PET-OMAD-S (machine-learned potential) gives Hg$_{2}$Cd$_{3}$Te$_{5}$ (space group I$\bar{4}$m2, no. 119) a mean atomic volume of 34.4 Å^3/atom.